Calculated properties

When YSc4SbAs4 [I4/m, #87] is calculated with PBEsol, the magnetization M is 0.0 μB/atom.